Computed values

## MnRh<sub>6</sub>Ti (P4/mmm)
r2SCAN results
computed energy gap: 0.00 eV

## NpO<sub>12</sub>Pa<sub>3</sub>Tl<sub>4</sub> (Im-3m)
HSE06 results
computed energy gap: 3.17 eV

## KO<sub>6</sub>TaTe (P-31c)
r2SCAN results
computed energy gap: 3.03 eV

## PuS<sub>2</sub>Tl (R-3m)
HSE06 results
computed energy gap: 1.99 eV

## GaH<sub>4</sub>Li (Cmcm)
HSE06 results
computed energy gap: 5.68 eV

## C<sub>4</sub>H<sub>10</sub>HgS<sub>2</sub> (C2/c)
r2SCAN+rVV10 results
computed energy gap: 3.13 eV

## In<sub>3</sub>SrY<sub>5</sub> (P6<sub>3</sub>/mcm)
r2SCAN results
computed energy gap: 0.00 eV

## ZnGaON (Pmc21)
HSE06 results
computed energy gap: 1.79 eV

## Gd2ReO5 (I4/m)
HSE06 results
computed energy gap: 2.06 eV

## ordered Fr<sub>2</sub>K<sub>0.5</sub>Li<sub>0.5</sub>GaF<sub>6</sub> (R-3m)
r2SCAN results
computed energy gap: 6.90 eV

## Li<sub>2</sub>S<sub>6</sub>UY<sub>2</sub> (C2/m)
HSE06 results
computed energy gap: 2.73 eV

## CrNi<sub>12</sub>Sb<sub>3</sub> (P4/mmm)
r2SCAN results
computed energy gap: 0.00 eV

## Ca<sub>5</sub>(HAsO<sub>4</sub>)<sub>2</sub>(AsO<sub>4</sub>)<sub>2</sub>·4H<sub>2</sub>O (C2/c)
r2SCAN results
computed energy gap: 4.80 eV

## CCl<sub>2</sub>Hf<sub>2</sub> (P-3m1)
HSE06 results
computed energy gap: 0.00 eV

## Ag<sub>2</sub>NiSc<sub>6</sub> (Amm2)
r2SCAN results
computed energy gap: 0.00 eV

## Mn3In2Cl8 (C2/m)
HSE06 results
computed energy gap: 4.15 eV

## GeIrSc (P4/nmm)
r2SCAN results
computed energy gap: 0.00 eV

## FeTiNbO6 (P42nm)
HSE06 results
computed energy gap: 3.32 eV

## Bi<sub>2</sub>In<sub>8</sub>Sn (Immm)
r2SCAN results
computed energy gap: 0.00 eV

## ReBrCl6 (C2/c)
HSE06 results
computed energy gap: 1.21 eV

## BeBr<sub>8</sub>Fe<sub>2</sub> (P1)
HSE06 results
computed energy gap: 2.77 eV

## InO<sub>8</sub>Se<sub>2</sub>V (Pm)
HSE06 results
computed energy gap: 3.19 eV

## Ag<sub>5</sub>Br<sub>2</sub>Cl<sub>5</sub> (P-1)
HSE06 results
computed energy gap: 0.00 eV

## CoIrY<sub>2</sub> (Fm-3m)
r2SCAN results
computed energy gap: 0.00 eV

## CrF<sub>6</sub>GaRb<sub>2</sub> (Fm-3m)
HSE06 results
computed energy gap: 4.51 eV

## CoNi5Pt6 (Immm)
r2SCAN results
computed energy gap: 0.00 eV

## Ba<sub>2</sub>Cr<sub>2</sub>LaO<sub>8</sub>Ta (P4/mmm)
HSE06 results
computed energy gap: 1.08 eV

## Na<sub>3</sub>Np<sub>2</sub>PuS<sub>6</sub> (C2/m)
HSE06 results
computed energy gap: 1.31 eV

## GeO<sub>4</sub>Pd (C2/m)
HSE06 results
computed energy gap: 3.11 eV

## Co<sub>3</sub>Si<sub>7</sub>Y<sub>3</sub> (Amm2)
r2SCAN results
computed energy gap: 0.00 eV

## Br<sub>4</sub>Na<sub>2</sub>Pt (I4/mmm)
HSE06 results
computed energy gap: 2.70 eV

## Zr3N2S (P63/mmc)
HSE06 results
computed energy gap: 0.00 eV